{"formula": "AgIn5Se4S4", "sg": "P-42m, No. 111", "xc": "r2SCAN and r2SCAN+rVV10", "remark": "signs depend on the cell's orientation", "electronic term of the EO tensor element r41 [pm/V]": -2.92, "electronic term of the EO tensor element r63 [pm/V]": -2.88}
{"formula": "BaSrAg2Te2F2", "sg": "P4mm, No. 99", "xc": "r2SCAN", "remark": "signs depend on the cell's orientation", "electronic term of the EO tensor element r13 [pm/V]": 0.33, "electronic term of the EO tensor element r33 [pm/V]": -0.14, "electronic term of the EO tensor element r51 [pm/V]": 0.43}